## PtZn2Al6 (Immm)
r2SCAN results
cell volume per atom: 17 A^3/atom